titanium monosilicide (space group Cmmm, orthorhombic), +0.5% uniaxial strain along [001] by r2SCAN -> a-axis length 3.648 Å, b 4.127 Å, c lattice constant 3.824 Å, D$_{calc}$ 4.381 g/cc, mean nearest-neighbor separation 2.643 Å, minimum first-shell coordination distance d$_{min}$ of Si 2.643 Å [measured: unstrained TiSi (orthorhombic, Pnma): density 4.32 g/cm³ (theoretical density)]
cubic pyrochlore lead pyrotantalate by PBEsol -> Poisson's ratio from the Hill-averaged bulk and shear moduli 0.276, longitudinal sound velocity v$_l$ (polycrystalline) 5.435 km/s, shear sound speed (polycrystalline) 3.025 km/s, elastic-constant Debye temperature T$_D$ 416.8 K
Ga$_5$AsSb$_4$ (space group I$\bar{4}$, tetragonal) by r²SCANh -> calculated smallest direct gap 0.861 eV [measured: GaAs0.2Sb0.8 (alloy, F-43m): band gap 0.68 eV (polycrystal, 300 K, optical)]
Zr$_3$GeO (space group Cmcm, orthorhombic) by SevenNet-l3i5 (machine-learned potential) -> volume 17.1 Å^3/atom